First-principles data

| Crystal | Space group | Case | Theory | Remark | Result |
|---|---|---|---|---|---|
| Ca4SbBr5 | C2/m | +1.5% axial strain in the [010] direction | HISS | doubtful | hole mass (harmonic mean over directions) 0.602 m_e |
| C6H4Br2S | P21/c | at 1 GPa | r2SCAN+D3(BJ) | - | hole mass (harmonic mean over directions) 2.042 m_e |
| Mo2AgLuO8 | P-3m1 | under an applied pressure of 5 GPa | DFT-PBEsol | doubtful | hole mass (harmonic mean over directions) 4.807 m_e |
| magnesium tetraboride (MgB4) | Pnma | (001) biaxial strain, ε = +1.2% | DFT-PBEsol | doubtful: the gap is so narrow that the bands may be inverted | hole mass (harmonic mean over directions) 0.218 m_e |
| C14H8N2Se3 | Pca21 | under an applied pressure of 8 GPa | r2SCAN+D3(BJ) | doubtful: the cell isn't fully relaxed | hole mass (harmonic mean over directions) 1.042 m_e |
| MgCu2SiS4 | Pmn21 | +1.5% biaxial strain in the (100) plane | DFT-r2SCAN | - | hole mass (harmonic mean over directions) 0.958 m_e; energy relative to the unstrained cell 3.047 meV/atom; mean in-plane stress, positive in tension 1.881 GPa |
| Al4Si3GeO14 | R-3m | - | mBJ | - | hole mass (harmonic mean over directions) 1.324 m_e |
| CdClI | C2/m | - | optB88-vdW | doubtful | hole mass (harmonic mean over directions) 0.777 m_e |
| C10Br8N2 | P21/c | at 1 GPa | HSE06+D3(BJ) | doubtful | hole mass (harmonic mean over directions) 2.671 m_e |
| GaAuSe2 | P42/m | - | DFT-PBEsol | - | hole mass (harmonic mean over directions) 0.617 m_e; median energy of the optical transitions 5.056 eV |
| PdSrAs2O6 | R3m | - | DFT-HSE06 | doubtful | hole mass (harmonic mean over directions) 5.812 m_e |
| Hf2LaNaO6 | R3 | - | DFT-PBEsol | doubtful | hole mass (harmonic mean over directions) 3.551 m_e; elastic constant C11 288.2 GPa; elastic constant C44 61.44 GPa |
| C6H4F8N2O6 | P-1 | - | HSE06+D3(BJ) | doubtful | hole mass (harmonic mean over directions) 8.706 m_e |
| Pb2AgCuS2F2 | P-4m2 | - | DFT-PBEsol | - | hole mass (harmonic mean over directions) 0.763 m_e; median energy of the optical transitions 4.171 eV |
| MnTiHfCa3O9 | P3m1 | - | DFT-PBEsol | doubtful | hole mass (harmonic mean over directions) 3.212 m_e |
| BaYLiSe3 | P21/m | - | DFT-PBEsol | doubtful | hole mass (harmonic mean over directions) 0.799 m_e |
| 2H-BaNiO3 | P63/mmc | +2% biaxial strain in the (0001) plane, other dimensions held | DFT-r2SCAN | doubtful | hole mass (harmonic mean over directions) 2.355 m_e |
| scandium(III) sulfide (Sc2S3) | Fddd | -0.8% axial strain in the [001] direction | DFT-r2SCAN | - | hole mass (harmonic mean over directions) 0.449 m_e; energy relative to the unstrained cell 0.484 meV/atom; uniaxial stress, positive in tension -0.919 GPa |
| CaIn2O4 | I4/mmm | - | rev-vdW-DF2 | - | hole mass (harmonic mean over directions) 1.591 m_e |
| MoWS3Se | - | nanosheet, uniaxial strain εyy = -2%, y in-plane and ⊥ shortest lattice vector | GFN1-xTB (tight binding) | - | hole mass (harmonic mean over directions) 0.854 m_e; energy relative to the unstrained cell 3.719 meV/atom; uniaxial stress, positive in tension -1.993 N/m |
| C6H4F4Br2N2 | P-1 | - | HSE06+D3 | doubtful | hole mass (harmonic mean over directions) 2.114 m_e |
| CuRb2BrCl2I | Amm2 | - | DFT-r2SCAN | not the ground state; doubtful | hole mass (harmonic mean over directions) 3.396 m_e |
| wolframite-type magnesium molybdate | P2/c | - | TASK | doubtful | hole mass (harmonic mean over directions) 2.894 m_e |
| C6H8Cl2N2Pd | P2/c | - | BEEF-vdW | - | hole mass (harmonic mean over directions) 1.196 m_e |
| Zn3Pb2S5 | R3m | under an applied pressure of 3 GPa | DFT-PBEsol | - | hole mass (harmonic mean over directions) 0.558 m_e |
| Au4TeSeS6 | P1 | - | DFT-PBEsol | - | hole mass (harmonic mean over directions) 0.832 m_e; median energy of the optical transitions 2.540 eV |
| O | C2/m | at 4.5 GPa | PBEsol+D3(BJ) | doubtful | hole mass (harmonic mean over directions) 2.063 m_e |
| ZrHfPb2O6 | Fm-3m | in the unit cell of Pb2HfTiO6 | rSCAN | - | hole mass (harmonic mean over directions) 0.451 m_e |
| Ta2In4O11 | P-1 | - | DFT-PBEsol | - | hole mass (harmonic mean over directions) 1.842 m_e |
| Ge3Cl8 | F-43c | at 2 GPa | rVV10 | - | hole mass (harmonic mean over directions) 4.671 m_e |
| AuC2N3 | Cmcm | - | r2SCAN+D3(BJ) | doubtful | hole mass (harmonic mean over directions) 0.853 m_e |
| TiZnCu2S4 | I-4 | - | AM05 | doubtful | hole mass (harmonic mean over directions) 1.115 m_e |